crystal & space group & case & functional & remark & γ$_{surf}$ [J/m²] \\
\hline
cubic ordered AlSb$_{0.875}$P$_{0.125}$ (331) surface & F$\bar{4}$3m, no. 216 & - & DFT-r2SCAN & may be polar & 0.83 \\
monoclinic Li$_{2}$AgF$_{5}$ (10$\bar{1}$) surface & C2/c, no. 15 & - & DFT-r2SCAN & perhaps lowered by a distortion & 0.31 \\
Ti3NbIn2C2 & P3m1 & (10-10) surface & DFT-r2SCAN & - & 1.90 \\
monoclinic Mg$_{6}$SeS$_{5}$ (131) surface & C2/m, no. 12 & - & DFT-r2SCAN & - & 0.46 \\
orthorhombic Sc$_{4}$Pt$_{7}$Si$_{2}$ (100) surface & Pbam, no. 55 & - & DFT-r2SCAN & - & 1.93 \\
KLiTe & P4/nmm & (001) surface & DFT-r2SCAN & - & 0.16 \\
orthorhombic tricobalt carbide (001) surface & Pnma, no. 62 & - & DFT-r2SCAN & - & 2.23 \\
monoclinic Cu$_{2}$SiSe$_{3}$ (13$\bar{3}$) surface & Cc, no. 9 & - & DFT-r2SCAN & may be polar & 0.36 \\
half-Heusler LiMgSb (211) surface & - & - & DFT-r2SCAN & - & 0.71 \\
tetragonal MgMn$_{2}$S$_{4}$ (103) surface & I4$_{1}$/amd, no. 141 & - & DFT-r2SCAN & - & 0.50 \\
orthorhombic Cs$_{3}$AuPb$_{4}$ (110) surface & Pmmn, no. 59 & - & DFT-r2SCAN & - & 0.17 \\
monoclinic NaBaBS$_{3}$ (310) surface & C2/m, no. 12 & - & r2SCAN+rVV10 & - & 0.54 \\
Ag2CdSiTeS3 & Cm & (001) surface & DFT-r2SCAN & - & 0.30 \\
orthorhombic Hf$_{6}$NiAl$_{2}$ (101) surface & Ama2, no. 40 & treated as non-magnetic & DFT-r2SCAN & - & 2.02 \\
monoclinic Mg$_{2}$Si$_{5}$N$_{8}$ (110) surface & Cc, no. 9 & - & DFT-r2SCAN & - & 2.11 \\
orthorhombic barium chloroiodide (103) surface & Pnma, no. 62 & - & r2SCAN+rVV10 & perhaps lowered by a distortion & 0.30 \\
trigonal Ba$_{3}$NiSb$_{2}$O$_{9}$ (01$\bar{1}$2) surface & P$\bar{3}$m1, no. 164 & - & DFT-r2SCAN & - & 1.17 \\
K2AgF4 & Cmce & (001) surface & DFT-r2SCAN & - & 0.26 \\
MnFe2B4 & Immm & (112) surface & r2SCAN+rVV10 & - & 2.31 \\
AlGeP & P3m1 & (11-21) surface & DFT-r2SCAN & may be polar & 1.16 \\
cubic Th$_{2}$OsSn (110) surface & Fm$\bar{3}$m, no. 225 & - & r2SCAN+rVV10 & - & 0.40 \\
tetragonal NaCaYCdF$_{8}$ (213) surface & I$\bar{4}$m2, no. 119 & - & DFT-r2SCAN & - & 0.64 \\
rhombohedral Bi$_{2}$GeTe$_{4}$ (0001) surface & R$\bar{3}$m, no. 166 & - & r2SCAN+rVV10 & - & 0.15 \\
tetragonal Fe$_{2}$AuGaTe$_{4}$ (101) surface & I$\bar{4}$2m, no. 121 & - & r2SCAN+rVV10 & may be polar & 0.52 \\
monoclinic Pt$_{2}$Bi$_{3}$Sb (010) surface & P2$_{1}$, no. 4 & - & r2SCAN+rVV10 & - & 0.87 \\
monoclinic Zr$_{5}$S$_{2}$ (20$\bar{1}$) surface & C2/c, no. 15 & - & DFT-r2SCAN & - & 1.39 \\
NaNb6Se8 & P-3 & (11-20) surface & DFT-r2SCAN & - & 0.81 \\
monoclinic YFe$_{3}$Al$_{9}$ (110) surface & C2/m, no. 12 & - & DFT-r2SCAN & - & 1.57 \\
ferroelectric LiNbO3 & R3c & (11-20) surface & DFT-r2SCAN & - & 1.19 \\
hexagonal CoRu$_{7}$ (10$\bar{1}$1) surface & P$\bar{6}$m2, no. 187 & - & DFT-r2SCAN & - & 3.13 \\
monoclinic ordered ZnGeAs$_{0.5}$P$_{1.5}$ (201) surface & C2, no. 5 & - & DFT-r2SCAN & - & 0.89 \\
C54 titanium digermanide (001) surface & - & - & DFT-r2SCAN & - & 1.65 \\